First-principles data

When Ba2MnPd3As4 [P-4m2] is calculated with DFT (r2SCAN), the 4s-projected electron count per As site in the occupied bands is 1.7, the EF-referenced center of mass of the occupied As 4s partial DOS is -10.96 eV, the 4p-projected electron count per As site in the occupied bands is 4.0 and the EF-referenced center of mass of the occupied As 4p partial DOS is -3.12 eV.

When monoclinic niobium chromium aluminum carbide (Nb2Cr4Al3C3) [C2/c] is calculated with DFT (r2SCAN), the 4d-projected electron count per Nb site in the occupied bands is 4.1, the EF-referenced center of mass of the occupied Nb 4d partial DOS is -3.21 eV, the 3d-projected electron count per Cr site in the occupied bands is 5.1, the EF-referenced center of mass of the occupied Cr 3d partial DOS is -2.65 eV, the 3p-projected electron count per Al site in the occupied bands is 2.3 and the EF-referenced center of mass of the occupied Al 3p partial DOS is -3.79 eV.

When rhombohedral scandium hafnium niobium nitride (Sc3Hf4NbN8) [R-3m] is calculated with DFT (r2SCAN), the 3d-projected electron count per Sc site in the occupied bands is 1.6, the EF-referenced center of mass of the occupied Sc 3d partial DOS is -4.25 eV, the 5d-projected electron count per Hf site in the occupied bands is 2.3, the EF-referenced center of mass of the occupied Hf 5d partial DOS is -4.99 eV, the 4d-projected electron count per Nb site in the occupied bands is 3.6 and the EF-referenced center of mass of the occupied Nb 4d partial DOS is -3.55 eV.

We ran DFT (r2SCAN) on orthorhombic La3Rh2Cu2Ge2Si2 [Immm] and found that its 3d-projected electron count per Cu site in the occupied bands is 9.7, its EF-referenced center of mass of the occupied Cu 3d partial DOS is -3.44 eV, its 4s-projected electron count per Ge site in the occupied bands is 1.3, its EF-referenced center of mass of the occupied Ge 4s partial DOS is -8.56 eV, its 4p-projected electron count per Ge site in the occupied bands is 3.1 and its EF-referenced center of mass of the occupied Ge 4p partial DOS is -2.40 eV.

When tetragonal YZr2Al2 intermetallic [P4/mbm] is calculated with DFT (r2SCAN), the 4d-projected electron count per Y site in the occupied bands is 2.1, the EF-referenced center of mass of the occupied Y 4d partial DOS is -1.18 eV, the 4d-projected electron count per Zr site in the occupied bands is 3.1, the EF-referenced center of mass of the occupied Zr 4d partial DOS is -1.26 eV, the 3p-projected electron count per Al site in the occupied bands is 2.3 and the EF-referenced center of mass of the occupied Al 3p partial DOS is -2.00 eV.

When Nb3MoMn8 [P1] is calculated with DFT (r2SCAN), the 4d-projected electron count per Nb site in the occupied bands is 4.4, the EF-referenced center of mass of the occupied Nb 4d partial DOS is -1.99 eV, the 4d-projected electron count per Mo site in the occupied bands is 5.4, the EF-referenced center of mass of the occupied Mo 4d partial DOS is -1.94 eV, the 3d-projected electron count per Mn site in the occupied bands is 5.7 and the EF-referenced center of mass of the occupied Mn 3d partial DOS is -2.79 eV.

We ran DFT (r2SCAN) on monoclinic V4CrAl intermetallic [P2/m] and found that its 3d-projected electron count per V site in the occupied bands is 4.0, its EF-referenced center of mass of the occupied V 3d partial DOS is -1.48 eV, its 3d-projected electron count per Cr site in the occupied bands is 5.1, its EF-referenced center of mass of the occupied Cr 3d partial DOS is -1.90 eV, its 3p-projected electron count per Al site in the occupied bands is 2.6 and its EF-referenced center of mass of the occupied Al 3p partial DOS is -3.22 eV.

We ran r2SCAN+U on monoclinic potassium strontium plutonium oxide (K3Sr2PuO6) [C2/m] and found that its 2p-projected electron count per O site in the occupied bands is 5.0 and its oxygen 2p band centre (filled states only, valence band top at zero) is -1.73 eV.